FeAg (P4/mmm, No. 123) by MACE-MPA-0 (machine-learned potential) (remark: doubtful: the cell and its end members may not have kept one structure) -> alloy formation energy referenced to the Fm3̄m phases of silver and iron 364.5 meV per atom